{"formula": "BiZn6IO8F8", "sg": "P2/m", "xc": "r²SCAN+rVV10", "calculated density [g cm⁻³]": 6.06, "energy relative to competing phases [meV per atom]": 43, "E_coh per atom [eV atom⁻¹]": 3.61}
{"formula": "YAu3Zn2", "sg": "Cmmm", "xc": "DFT-r2SCAN", "calculated density [g cm⁻³]": 12.07, "energy relative to competing phases [meV per atom]": 39, "E_coh per atom [eV atom⁻¹]": 3.43, "electronic density of states at the Fermi level N(E_F) [per eV per atom]": 0.51}
{"formula": "Co25Al4", "sg": "I-43m", "xc": "DFT-r2SCAN", "calculated density [g cm⁻³]": 8.10, "energy relative to competing phases [meV per atom]": 79, "E_coh per atom [eV atom⁻¹]": 4.64, "electronic density of states at the Fermi level N(E_F) [per eV per atom]": 0.94}
{"formula": "KBaScWO6", "sg": "P4/nmm", "xc": "DFT-r2SCAN", "heat of formation [eV atom⁻¹]": -3.01}